Relaxed structures from a DFT study of the gas-phase protolysis RhCl2F + HF → RhClF2 + HCl

They can include metastable forms and fragments. Learned potentials proposed many of the starting structures.

A free molecule (2 Cl, 1 F and 1 Rh atoms, singlet), relaxed in ωB97X-D3(BJ):
4
pbc="F F F"
Rh 0.047 0.294 0.477
Cl 1.502 0.635 -1.078
Cl 0.043 -1.86 0.601
F -1.592 0.931 0

A free molecule (1 Cl, 2 F and 1 Rh atoms, singlet), relaxed in ωB97X-D3(BJ):
4
pbc="F F F"
Rh -0.343 -0.198 0.039
Cl 1.531 0.882 -0.178
F 0.297 -1.898 0.057
F -1.485 1.213 0.083

The reactants' complex (2 Cl, 2 F, 1 H and 1 Rh atoms, triplet), relaxed in ωB97X-D3(BJ):
6
pbc="F F F"
Rh -0.017 0.54 0.161
Cl -0.417 2.055 1.678
Cl -0.546 -1.195 1.436
F 0.501 1.645 -1.206
F 0.358 -1.166 -1.321
H 0.122 -1.88 -0.748
